| Crystal | Symmetry | System | Theory | Remark | Result |
|---|---|---|---|---|---|
| Ge2 Si1 Sn3 | Imm2 | (001) biaxial strain, ε = -2% | LDA | doubtful | DOS near EF (about ±0.2 eV) 0.055 states/eV per atom |
| Ca1 H2 | Fm-3m | - | r²SCAN+rVV10 | - | min. optical phonon freq. at Γ (imag. as negative) 696.0 1/cm |
| HfPtSi2 | Pmn21 | -3.6% biaxial strain in the (001) plane, other dimensions held | PBE | - | ⟨dNN⟩ 2.521 angstrom; shortest Pt–X distance (X in the first shell) 2.463 angstrom; maximum first-shell Pt–neighbour separation r_max 2.663 angstrom |
| YOH | Fddd | - | PBE | - | crystal density 4.120 g/cm3; ⟨dNN⟩ 2.232 angstrom; lattice parameter along the a axis 7.278 angstrom; lattice parameter b 8.738 angstrom; unit-cell edge length c 10.74 angstrom; average Y-site bond length (6 nearest neighbors) 2.246 angstrom |
| Cr4ZnSiC2 | P-6m2 | -1.6% biaxial strain in the (0001) plane | PET-OMAD-S (machine-learned potential) | - | elastic strain energy 5.615 meV per atom; average in-plane stress (tensile positive) -5.408 GPa |
| Ge2 Hf1 O8 Si1 | Pm | (001) biaxial strain, ε = -1.6% | LDA | doubtful: it includes the strain energy of another functional's geometry | elastic strain energy 3.984 meV per atom |
| Ge2 Sb2 Se1 Te4 | Cm | (001) biaxial strain, ε = -1.6% | MACE-MPA-0 (machine-learned potential) | - | V/N 30.8 Å³ per atom |
| Fe1 O3 Rb3 | C2/m | - | r²SCAN | - | max. atomic spin moment ms 3.890 Bohr magnetons |
| B8 Fe1 V1 | P2/m | - | PBEsol | - | average V-site bond length (12 nearest neighbors) 2.176 angstrom |
| Al1 Cu1 Ni1 | F-43m | - | WC | - | DOS near EF (about ±0.2 eV) 0.532 states/eV per atom; mean Fermi velocity ⟨vF⟩ 7.169 10⁵ m/s |
| Ba2 O6 Ta1 Zr1 | P4/mmm | under 7.5 GPa pressure | r²SCAN | - | DOS near EF (about ±0.2 eV) 0.184 states/eV per atom |
| Ge1 Si4 Sn1 | Imm2 | (001) biaxial strain, ε = -1.5% | PBEsol | - | min. optical phonon freq. at Γ (imag. as negative) 68.35 1/cm |
| Re1 S1 Se3 W1 | P3m1 | - | PBE+D3(BJ) | - | crystal density 9.319 g/cm3; ⟨dNN⟩ 2.481 angstrom; lattice parameter along the a axis 3.247 angstrom; unit-cell edge length c 12.47 angstrom; average W-site bond length (6 nearest neighbors) 2.530 angstrom |
| Cd1 Ge1 S2 | I4/mcm | +3.6% biaxial strain parallel to (001), zero out-of-plane strain | rev-vdW-DF2 | - | ⟨dNN⟩ 2.446 angstrom; shortest Ge–X distance (X in the first shell) 2.283 angstrom; maximum first-shell Ge–neighbour separation r_max 2.283 angstrom |
| Au2 Cu1 | P-3m1 | (0001) biaxial strain, ε = +1.5% | PBE+D3(BJ) | - | V/N 15.8 Å³ per atom |
| Bi1 Cl8 Nb1 | C2/m | keeping the BiNbBr₈ lattice | PBE+D3(BJ) | - | ⟨dNN⟩ 2.436 angstrom; first-shell ⟨d⟩ at the Cl site 2.574 angstrom |